Simulation summary

Formula  Theory  Remark  Reaction energy relative to isolated adsorbed species, without coadsorbate interactions [eV]
the reaction SiH2* → SiH* + H* on Ru(10-15)  RPBE//rev-vdW-DF2  not checked against measurements  -0.98
MoO2I2* → MoOI2* + O* on Mo(321)  rev-vdW-DF2  this method puts whole depositions too far uphill; a bond is so stretched that an adsorbate may be little more than its pieces  -0.68